compound & space group & case & functional & remark & result \\
\hline
Zr₂Zn & P6₃/mmc, #194 & - & DFT (PBEsol) & - & c-axis resistivity–mean free path product 10.20 10⁻¹⁶ Ω m² \\
SrAl & R-3m & - & r2SCAN meta-GGA & - & c-axis resistivity–mean free path product 100.1 10⁻¹⁶ Ω m² \\
KAu₂P₂ & I4/mmm, #139 & fixed KRh₂P₂ cell & DFT (PBEsol) & - & c-axis resistivity–mean free path product 22.32 10⁻¹⁶ Ω m² \\
La₂InCuSi₂ & P6̄m2, #187 & - & DFT (PBEsol) & doubtful: two programs disagree under PBEsol & c-axis resistivity–mean free path product 50.26 10⁻¹⁶ Ω m² \\
W₂Ru₃Al & P4/mmm, #123 & fixed Ti₂Ru₃Al cell & r2SCAN meta-GGA & - & c-axis resistivity–mean free path product 15.92 10⁻¹⁶ Ω m² \\
Ti4Mo & R-3m & - & r2SCAN meta-GGA & - & c-axis resistivity–mean free path product 14.29 10⁻¹⁶ Ω m² \\
TiPd₂Cu & I4/mmm, #139 & fixed HfPd₂Cu cell & r2SCAN meta-GGA & - & c-axis resistivity–mean free path product 11.18 10⁻¹⁶ Ω m² \\
Ti₂HfMo₂ & R3̄m, #166 & fixed Ti₂TaMo₂ cell & DFT (PBEsol) & - & c-axis resistivity–mean free path product 6.035 10⁻¹⁶ Ω m² \\
YTaAl & P4/nmm, #129 & - & r2SCAN meta-GGA & - & c-axis resistivity–mean free path product 71.00 10⁻¹⁶ Ω m² \\
Ru₂Al₃ & I4/mmm, #139 & - & DFT (PBEsol) & - & c-axis resistivity–mean free path product 30.20 10⁻¹⁶ Ω m² \\
Y₄Zr & I4/m, #87 & - & DFT (PBEsol) & - & c-axis resistivity–mean free path product 16.28 10⁻¹⁶ Ω m² \\
TaWMoAs₃ & R3, #146 & fixed TaWMoP₃ cell & DFT (PBEsol) & - & c-axis resistivity–mean free path product 8.575 10⁻¹⁶ Ω m² \\
CuNiSn4 & P4/mmm & - & r2SCAN meta-GGA & - & c-axis resistivity–mean free path product 10.67 10⁻¹⁶ Ω m² \\
CaPtP & I4₁md, #109 & - & r2SCAN meta-GGA & - & c-axis resistivity–mean free path product 26.03 10⁻¹⁶ Ω m² \\
SrCuSi & P4/nmm, #129 & fixed SrIrSi cell & DFT (PBEsol) & - & c-axis resistivity–mean free path product 33.42 10⁻¹⁶ Ω m² \\
TaCo₂P₂ & P3̄m1, #164 & - & r2SCAN meta-GGA & - & c-axis resistivity–mean free path product 10.55 10⁻¹⁶ Ω m² \\
NbPt₂Zn₃ & P4/mmm, #123 & - & r2SCAN meta-GGA & - & c-axis resistivity–mean free path product 20.19 10⁻¹⁶ Ω m² \\
WNbC & P3̄m1, #164 & - & r2SCAN meta-GGA & - & c-axis resistivity–mean free path product 11.20 10⁻¹⁶ Ω m² \\
SrCu & R3̄m, #166 & - & DFT (PBEsol) & - & c-axis resistivity–mean free path product 19.23 10⁻¹⁶ Ω m² \\
BaLaNi₂As₂ & P3̄m1, #164 & - & DFT (PBEsol) & - & c-axis resistivity–mean free path product 341.7 10⁻¹⁶ Ω m²; Poisson's ratio (Hill) 0.301; aggregate compressional wave velocity VP 4.410 km/s; transverse elastic wave velocity in the polycrystal 2.352 km/s; Debye temperature ΘD from the average sound velocity 281.4 K \\
CuInSn & P4/nmm & - & r2SCAN meta-GGA & - & c-axis resistivity–mean free path product 11.42 10⁻¹⁶ Ω m² \\
Ru₃Ir₂Ag & P3m1, #156 & - & r2SCAN meta-GGA & - & c-axis resistivity–mean free path product 13.45 10⁻¹⁶ Ω m² \\
TiCo₂ZnGe₂ & P3̄m1, #164 & fixed ScCo₂ZnGe₂ cell & r2SCAN meta-GGA & - & c-axis resistivity–mean free path product 13.74 10⁻¹⁶ Ω m² \\
Y₂Al & I4/mcm, #140 & - & r2SCAN meta-GGA & - & c-axis resistivity–mean free path product 11.81 10⁻¹⁶ Ω m² \\
Zn₂LaPtGa & I4mm, #107 & - & DFT (PBEsol) & - & c-axis resistivity–mean free path product 12.45 10⁻¹⁶ Ω m² \\
La3Zn2Ge & P4/mmm & - & DFT (PBEsol) & - & c-axis resistivity–mean free path product 18.52 10⁻¹⁶ Ω m² \\
LaInAlGe₂ & P3m1, #156 & - & DFT (PBEsol) & - & c-axis resistivity–mean free path product 93.41 10⁻¹⁶ Ω m² \\
MoCu2 & P4/mmm & - & r2SCAN meta-GGA & - & c-axis resistivity–mean free path product 6.062 10⁻¹⁶ Ω m² \\
Ag₅Al & P6̄2m, #189 & - & r2SCAN meta-GGA & - & c-axis resistivity–mean free path product 9.136 10⁻¹⁶ Ω m² \\
CaLu2SbN & P4/mmm & - & r2SCAN meta-GGA & - & c-axis resistivity–mean free path product 9.325 10⁻¹⁶ Ω m² \\
SrPdGe₃ & I4mm, #107 & - & r2SCAN meta-GGA & - & c-axis resistivity–mean free path product 21.06 10⁻¹⁶ Ω m² \\
Zn₂Ga₂Sn & P3̄m1, #164 & - & r2SCAN meta-GGA & - & c-axis resistivity–mean free path product 5.653 10⁻¹⁶ Ω m² \\